DFT results

ZnCdS2 [P-4m2, no. 115]; HSE06 hybrid DFT; calculated band gap 2.37 eV
AgAuNi10 [C2/m, no. 12]; PBEsol+SOC; calculated band gap 0.00 eV
Ti2TaCd [Fm-3m, no. 225]; GGA-PBEsol (remark: doubtful: two programs disagree under PBEsol); electron-phonon coupling constant λ 0.576
Ti2Bi5S12 [C2/m]; MACE-MPA-0 (machine-learned potential); energy of formation -0.59 eV per atom
chalcopyrite CuAlTe2, -3% biaxial strain in the (100) plane; r2SCAN meta-GGA; calculated band gap 1.56 eV [experiment: unstrained CuAlTe2 (I-42d): band gap 2.06 eV]
CsRb2InCl4 [P2/m, no. 10]; vdW-DF-cx; volume 36.0 Å³ per atom
HfAsBi [P4/nmm, no. 129]; DFT-LDA (remark: doubtful); density of states within about 0.4 eV of the Fermi level 0.231 states/eV per atom
Ru2Ni [I4/mmm]; HISS; calculated band gap 0.00 eV